First-principles data

When Ti2Au3 (Cmcm) is calculated with optB88-vdW, the calculated E_g is 0.00 eV.

We ran r²SCAN+D3(BJ) on C6H12N2S4 (P-1) (at 4 GPa) and found that its volume is 9.0 A^3/atom.

We ran EAM (force field) on Ti3Co4Pt (R-3m) (remark: without LO-TO splitting) and found that its highest-frequency Γ mode without LO–TO splitting is 287 cm⁻¹.

When Rb3CrTe4 (I-43m) (-1.5% biaxial strain in the (001) plane, other dimensions held) is calculated with DFT-r2SCAN, the density of states N(E) averaged over approximately E_F ± 0.2 eV is 0.625 states/eV per atom, the spin polarization near the Fermi level is 98.24 %, the maximum spin magnetic moment on a single atom is 2.385 μB, the E_strained − E_unstrained is 1.752 meV/atom and the half-trace of the in-plane stress tensor (compression negative) is -0.483 GPa.

When C6F4I2 (P2_1/c) is calculated with rVV10, the electron effective mass is 0.63 mₑ.

When CF3I (Cmce) (at 0.5 GPa) is calculated with DFT (LDA), the volume is 17.4 A^3/atom.

When FeCo3Zn4 (P4/mmm) (on the lattice of FeCo3Al4) is calculated with OFR2, the net magnetization is 0.45 μB per atom.

When Ba2In5Al3 (P-4m2) (at 1.5 GPa) is calculated with DFT-PBEsol, the volume is 25.8 A^3/atom.